| crystal | system | functional | remark | O 1s core-level binding energy shift relative to the O average in the defect-free film [eV] |
|---|---|---|---|---|
| amorphous InGaZnO4 | O atom (neighbours Ga at 1.87 Å (which has 4 O), Ga at 1.92 Å (3 O), In at 2.32 Å (6 O); 2.63 Å from the defect) at interstitial H (charge -1; as H on metal; nearest metals Ga at 1.6 Å, Zn at 2.0 Å, Ga at 2.8 Å, In at 3.0 Å and Ga at 3.3 Å) | HSE06 ΔSCF on r²SCAN geometries | not checked against measurements; a learned potential made the glass; usually not the lowest form at this charge; includes a lasting rearrangement of the glass; without the cell's charged background, about 0.2 eV higher per unit of positive charge | 0.70 |